Computed values

formula, symmetry, functional, volume [Å³ per atom]
PbSiGe2, P3m1, GGA-PBEsol, 26.0